First-principles data

With r2SCAN+rVV10 with HSE06 band edges, we obtain for a cubic VFeSb(110)/cubic Ca$_{3}$SnO(110) heterostructure a valence band offset E$_{v}$(VFeSb) − E$_{v}$(Ca$_{3}$SnO) of -0.92 eV and a conduction band offset E$_{c}$(VFeSb) − E$_{c}$(Ca$_{3}$SnO) of 0.29 eV.
Calculations on the Ni(001)/scheelite-structured PbWO$_{4}$(001) interface with r2SCAN+rVV10 yield a separation between the metal and substrate slabs of 1.55 angstrom.
With r2SCAN+rVV10 with HSE06 band edges, we obtain for a cubic InP(110)/trigonal CuScS$_{2}$(11-20) heterostructure a valence band offset E$_{v}$(InP) − E$_{v}$(CuScS$_{2}$) of -0.30 eV and a conduction band offset E$_{c}$(InP) − E$_{c}$(CuScS$_{2}$) of -0.77 eV.
Calculations on a tetragonal TbAsO$_{4}$(100)/hexagonal CdSe(10-10) heterostructure with r2SCAN+rVV10 with HSE06 band edges (remark: 4f levels left out) yield a valence band offset E$_{v}$(TbAsO$_{4}$) − E$_{v}$(CdSe) of -3.48 eV and a conduction band offset E$_{c}$(TbAsO$_{4}$) − E$_{c}$(CdSe) of 1.06 eV.
With r2SCAN with HSE06 band edges, we obtain for a Pt$_{5}$Ga$_{3}$/InGaP$_{2}$(001) stack (remark: this method failed its lab check) an electron barrier height of 0.98 eV and a hole barrier height of 0.75 eV.
With DFT (r2SCAN), we obtain for a MoSi$_{2}$/InP(110) stack an interfacial energy per unit area (γ$_{int}$) of 1.72 J/m^2.
Calculations on a Sr/GaP(001) stack with r2SCAN with HSE06 band edges (remark: this method failed a lab check: a barrier's change between two contacts on one III–V crystal; this method failed a lab check: a barrier's change between two nitrides or other such compounds on Si or Ge) yield an electron barrier height of 1.34 eV and a hole barrier height of 0.90 eV.
With r2SCAN+rVV10 with HSE06 band edges, we obtain for a cubic C(100)/tetragonal Bi$_{2}$MgO$_{6}$(100) heterostructure a valence band offset E$_{v}$(C) − E$_{v}$(Bi$_{2}$MgO$_{6}$) of 0.67 eV and a conduction band offset E$_{c}$(C) − E$_{c}$(Bi$_{2}$MgO$_{6}$) of 4.91 eV.
With r2SCAN+rVV10, we obtain for 1L-h-BN in contact with Pt(100) an unrelaxed interfacial cleavage energy of 0.508 J/m^2, a sheet-to-surface distance of 3.17 angstrom, a work function Φ of the contact of 5.817 eV and a sheet-induced vacuum level shift of -0.916 eV.
Calculations on C_Si at the Sc$_{3}$Si$_{5}$(11-20)/Si(001) interface (1.12×10¹⁴ cm⁻²) with hybrid DFT (HSE06) (remark: another sort of site lies lower; an idealized interface; the same calculation in r2SCAN failed its lab check) yield a barrier height for electrons (Φ$_{B}$,n) of 0.24 eV and a p-type SBH of 0.91 eV.
With r2SCAN+rVV10, we obtain for tetragonal CuAlSe$_{2}$(110) deposited on monoclinic PbTi$_{3}$O$_{7}$(100) an interface separation energy of 0.92 J/m^2, a smallest cross-interface atomic separation of 1.73 angstrom and an interface dipole potential step ΔV of 1.19 eV.
Calculations on cubic Au(111) deposited on orthorhombic SrCaGe(100) with r2SCAN+rVV10 yield a smallest cross-interface atomic separation of 2.38 angstrom and an interface dipole potential step ΔV of 2.93 eV.
Calculations on monoclinic Ni$_{5}$Ge$_{3}$(100) deposited on cubic GaN(100) with r2SCAN+rVV10 (remark: this method failed a lab check: work of separation) yield an interface separation energy of 3.85 J/m^2.
With r2SCAN+rVV10 with HSE06 band edges, we obtain for cubic AlP(110) covered by cubic La(100) (remark: this method failed a lab check: a barrier's change between two metals on one substrate) an electron barrier height of 0.62 eV and a hole barrier height of 1.64 eV.
With r2SCAN+rVV10 with HSE06 band edges, we obtain for a tetragonal AgTcO$_{4}$(001)/cubic Ho$_{2}$O$_{3}$(100) heterostructure (remark: 4f levels left out) a valence band offset E$_{v}$(AgTcO$_{4}$) − E$_{v}$(Ho$_{2}$O$_{3}$) of -0.77 eV and a conduction band offset E$_{c}$(AgTcO$_{4}$) − E$_{c}$(Ho$_{2}$O$_{3}$) of -3.79 eV.
With r2SCAN+rVV10, we obtain for orthorhombic LaRh(010) deposited on cubic KNiF$_{3}$(100) a smallest cross-interface atomic separation of 2.71 angstrom and an interface dipole potential step ΔV of -0.78 eV.